Calculated properties

When Fe on Ti's site in rutile TiO2 (P42/mnm) is calculated with r2SCAN with HSE06 band edges (remark: further charges may be stable), the E(2−/−) - E_VBM is 2.55 eV and the E_CBM - E(2−/−) is 0.83 eV.